Simulation summary

Formula & Space group & Case & Theory & Remark & Result \\
\hline
free-standing Hf0.5Zr0.5O2 slab (parent phase: polar orthorhombic Pca21, orientation: (001), cation layers: 6) & - & polar axis c, Hf and Zr in alternate planes, with 2 × (O added as a peroxide) on each face per 26 Å² cell, faces named by its polarization as cut & r2SCAN+rVV10 & not checked against measurements; the film left that phase as it relaxed, and what it became depends on the search & mean nearest-neighbor cation–anion distance in cation layer 1 from the polarization's positive face 2.153 Å; mean nearest-neighbor cation–anion distance in cation layer 2 from the polarization's positive face 2.133 Å; mean nearest-neighbor cation–anion distance in cation layer 3 from the polarization's positive face 2.131 Å; mean nearest-neighbor cation–anion distance in cation layer 4 from the polarization's positive face 2.131 Å; mean nearest-neighbor cation–anion distance in cation layer 5 from the polarization's positive face 2.128 Å; mean nearest-neighbor cation–anion distance in cation layer 6 from the polarization's positive face 2.109 Å \\
carbon & Fd-3m, #227 & substitutional W atom, charge state 0, 2 unpaired spins, defect concentration 1e20 cm⁻³ & r2SCAN + T-matrix and Boltzmann transport & this method missed its lab check; leaves out scattering by the defect's spin or reorientation & κ_lat at room temperature with the defects modeled as pure mass disorder 494 W/(m·K); κ_L (300 K, defect IFC perturbation only) 699 W/(m·K) \\
Al-terminated CsCl-type RuAl(111) with a flat, clean surface & - & primitive surface cell & r2SCAN meta-GGA & - & top-layer relaxation (negative inward) -23.9 % \\
homogeneous gas reaction in which SiF4 and AlH3 swap ligands to yield SiHF3 and AlH2F & - & - & r2SCAN-D4//ωB97X-D3(BJ) & not checked against measurements & reaction enthalpy ΔH_r (298 K) -43.0 kJ/mol \\
LaIrIn5 & P4/mmm, #123 & r2SCAN-relaxed structure & DFT (PBEsol) & - & Sharvin conductance per unit area through the (001) plane 0.345 ×10¹⁵ S/m²; Sharvin conductance per unit area through the (100) plane 0.439 ×10¹⁵ S/m²; Sharvin conductance per unit area through the (110) plane 0.473 ×10¹⁵ S/m²; Sharvin conductance per unit area through the (101) plane 0.425 ×10¹⁵ S/m²; Sharvin conductance per unit area through the (111) plane 0.456 ×10¹⁵ S/m² \\
thermal ALD growth of IrSi on the Si-terminated IrSi(011) surface (indexed with b < a < c) from sequential pulses of Ir(acac)(CO)2 and then SiH3Cl & - & doses: 10 Pa for 2 s then 100 Pa for 10 s, with 5 s purges, acac: acetylacetonate & a mean-field microkinetic model on RPBE//rev-vdW-DF2 (worse than guessing on published processes) & this model missed its lab check; growth from the precursor alone may be false; the precursor already loosens a ligand as it lands; the model has no sink for the precursor's carbon, so any that stays limits growth; some by-products' volatility is assumed; saturation is unsure, as dense layers rebuild the surface; no growth of IrSi, with solid SiO2 favoured; that may be false, as this functional puts deposition too far uphill; not yet steady & net growth per cycle (GPC) of Ir at 200 °C 0.00 atoms/nm²; net growth per cycle (GPC) of Si at 200 °C 0.010 atoms/nm² \\
c-boron nitride & - & Cr-for-B substitution, charge state +1, 2 unpaired electrons, free-carrier scattering neglected, defect concentration 1 × 10²⁰ cm⁻³ & r2SCAN + T-matrix and Boltzmann transport & this method missed its lab check on dopants that give free carriers; leaves out scattering by the defect's spin or reorientation & κ_lat at room temperature with the defects modeled as pure mass disorder 387 W/(m·K) \\
amorphous In-Ga-Zn oxide (In:Ga:Zn = 1:3:2) & - & Ga atom (bonded to 4 O; 3.50 Å from the defect) at an O vacancy holding one H (charge -1; as H on metal; the missing O was bonded to 2 In and 1 Ga; nearest metals In at 1.4 Å, In at 1.8 Å, Ga at 2.3 Å, Zn at 3.4 Å and Zn at 3.4 Å) & HSE06 on r2SCAN geometries & such values missed their lab check; a learned potential made the glass; metals trap two of the electrons, and in HSE06 such forms are almost never as stable as charge +1 & ⁷¹Ga quadrupolar coupling constant C_Q -15.5 MHz \\
amorphous InGaZnO4 quenched at 270 K/ps & - & O atom (bonded to 1 In and 3 Zn; 3.65 Å from the defect) at an O vacancy holding one H (charge +1; as H on metal; the missing O was bonded to 2 In and 2 Zn; nearest metals Zn at 1.7 Å, Zn at 2.0 Å, In at 2.1 Å, In at 3.0 Å and In at 3.5 Å) & LAK on r2SCAN geometries & such values missed their lab check; a learned potential made the glass & ¹⁷O C_Q 2.70 MHz \\
a-SiCN:H (21 at.% H, Si46N32C26H28) & - & reaction Si-C + H2O → Si-OH + H-C of one molecule with one Si-C bond, single site chosen for a low-energy product: bond length 1.91 Å, Si under attack with 2 N and 2 C neighbors, departing C with 1 H and 3 Si neighbors and angles to the bond of 84°, 114° and 122° & rev-vdW-DF2 on r2SCAN+rVV10 geometries & not checked against measurements; the glass is a bond-switching model; this glass's gap and easiest reactions may be those of defects & energy of the unreacted molecule adjacent to the bond vs. the isolated molecule and guest-free glass -0.64 eV \\
rutile titania & - & Ar interstitial & DD-RSH-CAM & - & nearest-neighbor Ar-O distance (charge state 0) 2.36 Å \\
antiparallel bilayer of MoSi2N4 in AbBcBbA BaAcAaB stacking & - & stacking sequence read from the bottom up, capital letters denote anions & DFT-LDA & not checked against measurements & E_VBM − E_vac (top side) -5.502 eV; conduction-band minimum (CBM) measured from the upper-surface vacuum level -3.813 eV \\
Ge3≡Ge• dangling bond near the HfO2/Ge(001) interface & - & 0.7 Å into the Ge from interface 2, the lower (001) face of Ge against HfO2, total charge 0, reaction: Ge• + H2 → Ge-H + H & HSE06 hybrid DFT & one path at one site in one model; the released atom ends up bonded, not free; an end point may not be fully relaxed; may include a change elsewhere in the stack; more than one step, with one saddle converged; the path dips below its start; not checked against measurements & forward activation energy 0.80 eV \\
clean Ru(0001) & - & reaction SiMe3Cl → SiC2H6* + CH3* + Cl* (SiMe3Cl = chlorotrimethylsilane), 1.01 nm² slab cell, gas phase at 10 Pa & transition-state theory on r2SCAN+rVV10 & this method missed its lab check on sticking probabilities; with estimated vibrations & base-10 logarithm of the Arrhenius A factor for reaction from the adsorbed precursor state in s⁻¹ at 250 °C 12.1; log10 k_fwd (k_fwd in s⁻¹, adsorbed reactant) at 250 °C 6.3 \\
Al/F co-substituted rutile TiO2 (1 Ti-site Al and 1 O-site F per 8 f.u.) & - & most energetically favorable configuration examined, (110) film with -2% biaxial misfit strain, symmetry Cm, ideal rutile parent-cell axes a ≤ b, constant-strain monodomain response at 0 K & DFT (PBEsol) & the same calculation in r2SCAN+rVV10 missed its lab check; the cell is polar, so this may be a frozen ferroelectric's response; undoped rutile TiO2 comes out much too soft & mean static dielectric constant ε_0 56.4; static ε_r perpendicular to the film surface 78.3; ε_s along a 57.5; static dielectric constant along b 57.5; c-axis static κ 54.1 \\
HF2⁻-mediated Si–Si scission of SiH2(OH)-Si(SiH3)(GeH3)2 (a cluster representing SiGe) in aqueous medium & - & 3 extra explicit H2O, [etchant] = 1 M, associative pathway & PBE0-D3(BJ)/SMD//B3LYP-D4 & this method missed its lab check; the change with temperature is unreliable & lg(k/s⁻¹) per bond from Eyring theory at 80 °C and c(etchant) = 1 mol/L 3.5 \\
4H-SiC & P63mc & N on C's site next to a vacancy of C, 4H polytype, charge +1, on the C site with 4 Si at 1.89 Å and the C site with 4 Si at 1.88 to 1.90 Å, atom: C with 4 Si at 1.88 to 1.97 Å, 2.9 Å from the defect & r2SCAN meta-GGA & - & ground-state partial charge on carbon from Bader analysis -2.64 e; Bader charge difference Δq of C (defective minus pristine crystal) 0.09 e \\
a-SiO2 with a Si-CH3 coverage of 4.1 nm⁻² & - & RuO4 adsorbed, 1.45 nm² slab cell, gas phase at 10 Pa & transition-state theory on HSE06-D3(BJ)//r2SCAN+rVV10 & not checked against measurements; a lower, reacted state exists; one patch of a glass that a learned potential made; the slab may have a lower form & common logarithm of the fraction of sites occupied by the intact molecule at equilibrium at 250 °C, disregarding reactions -5.8 \\
Wulff shape of antipolar orthorhombic (Pbca) ZrO2 & - & long axis a, bare, built from the faces (001), (010), (011), (100), (201), (210), (211) & r2SCAN+rVV10 & not checked against measurements & area share of the (211) faces 89 %; area share of the (100) faces 3 %; area share of the (001) faces 3 %; area share of the (010) faces 4 %; area share of the (011) faces 0.0 %; area share of the (201) faces 2 % \\
β-trisilicon tetranitride & - & P-for-Si substitution, lowest formation energy configuration for each q & HSE06 hybrid DFT & not checked against measurements & V_rel (q = +1, E_F = VBM) -3.1 Å^3; relaxation volume at charge +1, Fermi level at the bottom of the conduction band -0.9 Å^3; dE_f/dε_∥ ((001) biaxial strain, tension positive, charge state +1, E_F = E_VBM) 60 meV/%; minimum ∂E_form/∂ε over orientations, uniaxial tension along [100] with lateral relaxation, charge state +1, Fermi level at E_v 7 meV/%; formation energy change per unit tensile strain under [100] uniaxial stress, highest value over orientations, q = +1, E_F at the valence band maximum 24 meV/% \\
gas-phase reaction Sn(OMe)2 → SnH(OMe) + HCHO & - & - & ωB97M-V//PBE0-D3(BJ) & not checked against measurements & ΔrH(298 K) 171.8 kJ/mol; reaction free energy at 298 K and 1 bar 128 kJ/mol; reaction free energy at 500 K and 1 bar 97 kJ/mol; reaction free energy at 700 K and 1 bar 65 kJ/mol \\
amorphous multicomponent oxide with In, Ga and Zn cations in a mole ratio of 2:3:1 & - & O atom (of a hydroxyl; neighbours Ga at 1.91 Å (which has 5 O), In at 2.16 Å (6 O); H at 0.979 Å; 0.98 Å from the defect) at interstitial H (charge +1; as a hydroxyl; nearest metals Ga at 2.4 Å, Ga at 2.7 Å, In at 2.7 Å, Zn at 2.8 Å and Ga at 2.9 Å) & r2SCAN ΔSCF & a learned potential made the glass; without the cell's charged background, about 0.2 eV higher per unit of positive charge & O 1s core-level shift (CLS) from the mean O binding energy in the pristine film 1.30 eV \\
amorphous multicomponent oxide with In, Ga and Zn cations in a mole ratio of 4:2:3 & - & Ga atom (neighbours O at 1.81, 1.84 and 1.85 Å; H at 1.63 Å; nearest metal Zn at 2.79 Å; 1.63 Å from the defect) at an O vacancy holding one H (charge +1; as H on metal; the missing O was bonded to 1 In, 1 Ga and 1 Zn; nearest metals Ga at 1.8 Å, In at 2.1 Å, Zn at 2.4 Å, In at 3.2 Å and Zn at 3.3 Å) & r2SCAN meta-GGA & not checked against measurements; a learned potential made the glass; without the cell's charged background, about 0.2 eV higher per unit of positive charge; with the core hole its sign may differ & initial-state ΔBE(Ga 1s) vs. the Ga mean in the defect-free film 0.77 eV; initial-state Ga 1s core-level binding energy shift relative to the same atom in the defect-free structure 0.70 eV \\
wurtzite GaN with 33.3% Y on the cation sublattice & - & uniform switching path through layered-hexagonal, (0001) film, ε_biax = -1%, one quasirandom Ga32Y16N48 cell & DFT (PBEsol) & not checked against measurements & activation barrier for ferroelectric switching 346.4 meV per formula unit; energy difference between the reversed and initial states at fixed dopant positions 0.8 meV per formula unit \\
gaseous Zr(CF3)(OMe)2 & - & name: dimethoxo(trifluoromethyl)zirconium & ωB97M-V//ωB97X-D3(BJ) & not checked against measurements & adiabatic EA (anion rearranges during geometry optimization) 2.97 eV \\
free pair of neutral nitrogen and titanium atoms & - & lowest-energy electronic solution found, classical scattering integral over the repulsive part of the pair potential, N impact on Ti at rest, energy as E_lab & scalar-relativistic r2SCAN & not checked against measurements & S_n at 129 eV 87.4 eV Å²; S_n at 388 eV 156 eV Å²; S_n at 1293 eV 238 eV Å²; S_n at 3878 eV 286 eV Å² \\
hafnium metal & P63/mmc, #194 & (0001) I1 intrinsic stacking fault & PBEsol on r2SCAN geometries & not checked against measurements & planar fault energy 190 mJ/m² \\
rhombohedral LaAlO3 & R-3c & vacancy of La next to a vacancy of O, in its lowest form at each charge & HSE06 hybrid DFT & rough, as the host's stress is far from linear; not checked against measurements & shift of the defect formation energy on -1.5% hydrostatic volume change, q = -1, Fermi level pinned at the valence band maximum -25 meV; shift of the defect formation energy on +1.5% hydrostatic volume change, q = -1, Fermi level pinned at the valence band maximum 12 meV; ΔE_form (+2% biaxial strain, (001) plane, q = -1, E_F at VBM) -17 meV; strain-induced shift in formation energy for the lowest-energy defect orientation, uniaxial stress along [100], -1% strain, q = -1, E_F = E_VBM -91 meV \\
[Mg(SO4)(H2O)5] in water & - & octahedral, singlet, ligand bound by 1 sulfuryl O; ligand, in any protonation state: sulfate & ωB97M-V/SMD//B3LYP-D4 with 12 explicit outer waters & - & intrinsic atomic orbital charge summed over the explicit outer waters 0.12 e \\
gas-phase silylation Ru(MeCp)2 + SiH4 → Ru(MeCp)(SiH3) + MeCpH & - & MeCpH: 1-methylcyclopentadiene & PW6B95-D3(BJ)//ωB97X-D3(BJ) & not checked against measurements & ΔH_TS (298 K, singlet, step 1 of 2, vs. separated reactants) 141.4 kJ/mol \\
the reaction CHCHCCHC* + O* → CCHCCHC* + OH* on Rh(111) & - & - & rev-vdW-DF2 & - & r(C···H) of the scissile bond in the transition structure 1.43 Å; H-O bond length in the transition state (forming bond) 1.20 Å; transition-state imaginary-mode wavenumber with immobile slab atoms, sign dropped 1491 1/cm; net adsorbate charge at the transition state from Bader analysis -1.24 e; ZPE difference between transition state and initial state -0.15 eV \\
reaction CoH(tmeda)Cl* + H* → Co(tmeda)Cl* + H2* on Al/Co-terminated CoAl(110) & - & tmeda: tetramethylethylenediamine & RPBE//rev-vdW-DF2 & the program warned about an electronic state & energy barrier measured from the isolated adsorbed reactants 1.68 eV \\